According to one-shot HSE06 on r²SCAN+rVV10 orbitals and geometries, an unsupported 6-cation-layer Hf$_{0.5}$Zr$_{0.5}$O$_2$ (110) slab cleaved from the tetragonal P42/nmc phase (Miller indices referred to a 3.6 × 3.6 × 5.2 Å cell, alternating Hf and Zr planes, clean surface) (remark: not checked against measurements; it may have no barrier to the lower form; only metastable) has an E$_{surf}$ (mean of both faces) of 1.81 J/m² and an energy with respect to the bulk monoclinic (P21/c) phase of 620.5 meV per cation.
At the r²SCAN+rVV10 level, a vacuum-separated HfO$_2$ (110) slab containing 4 cation planes and constructed from the nonpolar orthorhombic structure (space group Pbcn) (indexed with a = 4.9 Å, b = 5.7 Å, c = 5.2 Å, no adsorbates) (remark: not checked against measurements) shows an E$_{surf}$ (mean of both faces) of 1.82 J/m², an energy with respect to the bulk monoclinic (P21/c) phase of 676.7 meV per cation, an E$_{rel}$ of the parent crystal (reference: bulk monoclinic P21/c) of 120.4 meV per cation and an absolute vacuum-level difference between the two surfaces of 0.00 eV.
According to r²SCAN on r²SCAN+rVV10 geometries, an unsupported 8-cation-layer ZrO$_2$ (011) slab cleaved from the monoclinic P21/c phase (3 NH$_3$ adsorbed on each surface per 38 Å² cell) (remark: not checked against measurements) has an E$_{surf}$ (mean of both faces, relative to the crystal and free NH3 at 0 K) of 0.32 J/m², an energy with respect to the bulk monoclinic (P21/c) phase and isolated NH$_3$ at 0 K of 95.4 meV per cation and an average adsorption energy E$_{ads}$ per NH$_3$ molecule, referenced to the clean slab (negative if favourable) of -1.000 eV.
According to one-shot HSE06 on r²SCAN+rVV10 orbitals and geometries, a freestanding (100) film of orthorhombic TiO$_2$ (brookite, space group Pbca) with a thickness of 6 cation layers (1 oxygen per 28 Å² of each face exchanged for 2 chlorine apiece, indices for lattice parameters 9.2, 5.4 and 5.1 Å) (remark: not checked against measurements) has an E$_{surf}$ (mean of both faces, relative to the crystal and free HCl and H2O at 0 K) of 0.71 J/m², a reaction energy ΔE$_r$ of the pristine film with HCl, releasing H$_2$O, per O replaced by 2 Cl (negative if favourable) of -0.465 eV and a ΔIP vs. bare film (bulk VBM reference, mean of both surfaces) of 0.58 eV.